| formula | space group | system | method | substitution energy E_sub [eV] |
|---|---|---|---|---|
| In7GaAs5Sb3 | Pm | germanium-for-arsenic substitution (site 4 of 5), 1-in-10 replacement | SCAN+rVV10 | 1.02 |
| Sn2GeSi11 | Cm | lead-for-tin substitution (site 1 of 2), 1-in-6 replacement | r²SCAN+rVV10 | 0.78 |
| SrNiSi3 | I4mm | Ge substituting for Si (5-fold site), 1 in 27 | GGA-PBEsol | 0.04 |
| antifluorite magnesium methanide | - | cadmium-for-magnesium substitution, 1-in-32 replacement | r²SCAN | 1.22 |